Simulation summary

When Al2GaIn2Sb5 (No. 160) is calculated with r2SCAN+D3(BJ)-ATM, the energy of formation is -0.20 eV per atom.

We ran HSE on YBa (No. 59) (remark: doubtful: it includes the strain energy of another functional's geometry) and found that its energy of formation is 0.32 eV per atom.

When Ca3SeC3 (No. 187) is calculated with GGA-PBEsol, the energy of formation is -0.60 eV per atom.

We ran r²SCAN on Sr3Se2Te (No. 164) and found that its energy of formation is -2.25 eV per atom.

We ran AM05 on Tl2Ga2AlSb5 (R3m) (remark: doubtful: it includes the strain energy of another functional's geometry) and found that its energy of formation is 0.02 eV per atom.

When In2TaTi (No. 123) is calculated with r2SCAN+rVV10, the energy of formation is -0.08 eV per atom.

When Fe2CaSiP (No. 107) is calculated with vdW-DF-cx, the energy of formation is -0.73 eV per atom.

We ran HSE on BiZnCsF6 (No. 149) and found that its energy of formation is -2.55 eV per atom.